Computed values

According to r2SCAN meta-GGA, trigonal LaPtAlO6 in P312 has a La-projected ⟨ω_ph⟩ of 101 cm-1, a Pt-projected ⟨ω_ph⟩ of 199 cm-1, an Al-projected ⟨ω_ph⟩ of 379 cm-1 and an O-projected ⟨ω_ph⟩ of 432 cm-1.

At the r2SCAN meta-GGA level, triclinic BaLaZnNbO6 in P1 shows a Ba-projected ⟨ω_ph⟩ of 120 cm-1, a La-projected ⟨ω_ph⟩ of 111 cm-1, a Zn-projected ⟨ω_ph⟩ of 165 cm-1, a Nb-projected ⟨ω_ph⟩ of 255 cm-1 and an O-projected ⟨ω_ph⟩ of 379 cm-1.

According to r²SCAN+rVV10, monoclinic WTeSe in C2/m has a W-projected ⟨ω_ph⟩ of 155 cm-1, a Te-projected ⟨ω_ph⟩ of 128 cm-1 and a Se-projected ⟨ω_ph⟩ of 189 cm-1.

At the r²SCAN+rVV10 level, 1T'-MoTe2 shows a Mo-projected ⟨ω_ph⟩ of 197 cm-1 and a Te-projected ⟨ω_ph⟩ of 125 cm-1.

According to r²SCAN+rVV10, trigonal HfSeS in P3m1 has a Hf-projected ⟨ω_ph⟩ of 111 cm-1, a Se-projected ⟨ω_ph⟩ of 160 cm-1 and a S-projected ⟨ω_ph⟩ of 260 cm-1.

At the r²SCAN+rVV10 level, tetragonal Ga2TeSe4 in I4/m shows a Ga-projected ⟨ω_ph⟩ of 174 cm-1, a Te-projected ⟨ω_ph⟩ of 94 cm-1 and a Se-projected ⟨ω_ph⟩ of 147 cm-1.

At the r2SCAN meta-GGA level, tetragonal Cu2MgSnS4 in I-42m shows a Cu-projected ⟨ω_ph⟩ of 109 cm-1, a Mg-projected ⟨ω_ph⟩ of 253 cm-1, a Sn-projected ⟨ω_ph⟩ of 141 cm-1 and a S-projected ⟨ω_ph⟩ of 258 cm-1.

According to r2SCAN meta-GGA, MoNiP2 in P63/mmc has a Mo-projected ⟨ω_ph⟩ of 212 cm-1, a Ni-projected ⟨ω_ph⟩ of 193 cm-1 and a P-projected ⟨ω_ph⟩ of 333 cm-1.